| Formula | System | Method | Remark | Result |
|---|---|---|---|---|
| C_Se point defect in suspended monolayer 2H-MoSe2 | - | dielectric-dependent range-separated hybrid r2SCAN | a charge is only barely stable; such values missed their lab check | transition level above valence band (+1/0) 0.05 eV; transition level below conduction band (+1/0) 2.39 eV; transition level relative to the vacuum level (+1/0) -5.94 eV |
| •N≡Ga3 center near the Si3N4 interface with polar GaN surfaces | 0.9 Å into the GaN from interface 2, the N face, (000-1), of GaN against Si3N4, total charge 0, reaction: N-H + H′2 → N-H′ + HH′ | r2SCAN + harmonic transition-state theory | one path at one site in one model; only H's modes are counted; no tunnelling; not checked against measurements | kinetic isotope effect on the forward rate, hydrogen over deuterium (at 125 °C) 3.5; kinetic isotope effect on the forward rate, hydrogen over deuterium (at 400 °C) 2.7; kinetic isotope effect on the reverse rate, hydrogen over deuterium (at 125 °C) 4.0; kinetic isotope effect on the reverse rate, hydrogen over deuterium (at 400 °C) 2.9 |
| neutral Zn atom interacting with a neutral Tc atom in vacuum | Φ = V/V_C, with V_C the bare-nucleus Coulomb repulsion, lowest electronic state found | scalar-relativistic r2SCAN | not checked against measurements; r2SCAN's free Tc atom has a configuration that isn't the lowest in CCSD(T) | screening function (1.6 Å apart) 0.000801; screening function (1.8 Å apart) 0.000328; screening function (2 Å apart) 0.000108; screening function (2.2 Å apart) -1.84e-05; screening function (2.4 Å apart) -7.58e-05 |
| amorphous SiO2 with 4.1 OH per 100 Å² of surface | reaction O-[C5H13O2Si]* + Ru(EtCp)2 → O-Ru(EtCp)* + [C5H13O2Si]EtCp (Ru(EtCp)2 = bis(ethylcyclopentadienyl)ruthenium) at a full inhibitor layer of trimethoxy(propyl)silane (bound by Si(nPr)(OMe)3 + H* → SiC5H13O2* + CH4O; 2.8 per nm²), 1.45 nm² supercell, gas pressure 10 Pa | transition-state theory on r2SCAN+rVV10 | not checked against measurements; from a constrained structure, not a true saddle; one patch of a glass that a learned potential made; the slab has a lower form; with estimated vibrations | Arrhenius activation energy of the reaction from the adsorbed state (250 °C) 5.75 eV; log10 of the prefactor of the reaction from the adsorbed state in s⁻¹ (250 °C) 11.1; log10 of the rate constant of the reaction from the adsorbed state in s⁻¹ (250 °C) -44.3; log10 of the reaction probability per collision (250 °C) -57.2 |
| a-InZnO (In:Zn = 1:3) | O atom (bonded to 2 In and 2 Zn; 3.19 Å from the defect) at an O vacancy holding one H (charge +1; as H on metal; the missing O was bonded to 2 In and 1 Zn; nearest metals Zn at 1.8 Å, In at 2.1 Å, Zn at 2.7 Å, In at 2.7 Å and Zn at 2.9 Å) | DFT (r2SCAN) | such values missed their lab check; a learned potential made the glass; includes a lasting rearrangement of the glass; the sign means little, as η is near 1 | quadrupole coupling C_Q of ¹⁷O 1.71 MHz; field-gradient asymmetry η 0.94 |
| gaseous ScF | name: scandium monofluoride | ωB97M-V//ωB97X-D3(BJ) | - | Sc 3d share of the extra electron's orbital in the relaxed anion 74 %; share of the extra electron's orbital in the relaxed anion that lies outside the free atoms' occupied shells 23 %; root-mean-square radius of the extra electron's orbital in the relaxed anion 1.3 Å |
| amorphous In2O3 | O atom (bonded to 4 In at 2.08 to 2.29 Å), defect-free, quenched sample 4 | HSE06 on r2SCAN geometries | such values missed their lab check; a learned potential made the glass | quadrupole coupling C_Q of ¹⁷O -3.00 MHz |
| aqueous-phase scission of the germanium–tin bond in GeH3-SnH3 (a molecular model for GeSn) by the F⁻ ion | 3 extra explicit H2O, [etchant] = 1 M, direct route, no adduct | r2SCAN-D4/SMD//B3LYP-D4 | this method missed its lab check | Gibbs energy of the reactant complex relative to the separated reactants (25 °C) 32.4 kJ/mol; Gibbs energy of the first transition state relative to the separated reactants (Ge-F forms, Ge-O forms and Ge-Sn breaks, 25 °C) 117.3 kJ/mol; Gibbs energy of the intermediate relative to the separated reactants (with the bond broken and a new group on the center, 25 °C) 101.3 kJ/mol; Gibbs energy of the second transition state relative to the separated reactants (H transfer, 25 °C) 131.4 kJ/mol; Gibbs energy of the product complex relative to the separated reactants (25 °C) 81.3 kJ/mol |